Task: estimate the DFT (PBEsol) result for rhombohedral Ni2YZn in R-3m.
Answer: lowest optical phonon at the zone centre (negative if imaginary) 108.5 cm⁻¹, resistivity from phonons at 300 K (in the basal plane) 10.75 μΩ cm, resistivity from phonons at 300 K (along c) 32.14 μΩ cm, electron-phonon coupling constant λ 0.261 and electrons' mean free path at 300 K 8.245 nm

Q: What does DFT (PBEsol) give for tetragonal Bi3GaHf2 in P-4m2 (-1.5% (001) biaxial strain)?
A: The lowest optical phonon at the zone centre (negative if imaginary) is 62.63 cm⁻¹.

Q: What does r2SCAN meta-GGA give for cubic Co3Si in Pm-3m (-0.75% (111) biaxial strain)?
A: The lowest optical phonon at the zone centre (negative if imaginary) is 196.9 cm⁻¹.

Q: What does r²SCAN+rVV10 give for trigonal AlSnTe3 in P-31m (at the lattice parameters of AlGeTe3)?
A: The lowest optical phonon at the zone centre (negative if imaginary) is 21.89 cm⁻¹.

Q: What does MACE-MPA-0 (machine-learned potential) give for tetragonal Ag4ScTi3 in I4mm (at the lattice parameters of Zr3ScAg4)?
A: The lowest optical phonon at the zone centre (negative if imaginary) is 42.96 cm⁻¹.

Task: estimate the DFT (PBEsol) result for HfPd3Au2 in Cmmm.
Answer: lowest optical phonon at the zone centre (negative if imaginary) 88.07 cm⁻¹

Q: What does HSE06+D3 give for CdI2-type I2V (uniaxial [1-100] strain of +3%, laterally clamped)?
A: The lowest optical phonon at the zone centre (negative if imaginary) is 84.69 cm⁻¹.

Task: estimate the HISS result for cubic GaPt3 in Pm-3m (at the lattice parameters of Pt3Sn).
Answer: lowest optical phonon at the zone centre (negative if imaginary) 72.57 cm⁻¹

Q: What does r2SCAN meta-GGA give for rhombohedral CuPdSr2 in R3m (-1% (11-20) biaxial strain)?
A: The lowest optical phonon at the zone centre (negative if imaginary) is 72.78 cm⁻¹.

Q: What does HSE03 give for Ni2AgZn in P4/mmm?
A: The lowest optical phonon at the zone centre (negative if imaginary) is 130.4 cm⁻¹.

Task: estimate the r2SCAN meta-GGA result for HgTl2PbBr4 in C2/m (-2.25% biaxial strain in the (010) plane).
Answer: lowest optical phonon at the zone centre (negative if imaginary) 18.82 cm⁻¹, mean electronic relative permittivity 5.388 and long-wavelength refractive index (mean over directions) 2.321

Task: estimate the PET-OMat-S (machine-learned potential) result for In3GaSb4 in P-4m2.
Answer: lowest optical phonon at the zone centre (negative if imaginary) 31.43 cm⁻¹, mean lattice thermal conductivity at 300 K 8.161 W/(m K), lattice thermal conductivity across the c axis at 300 K 8.455 W/(m K), lattice thermal conductivity along the c axis at 300 K 7.571 W/(m K) and mean lattice thermal conductivity at 300 K with a single isotope of each element 8.208 W/(m K)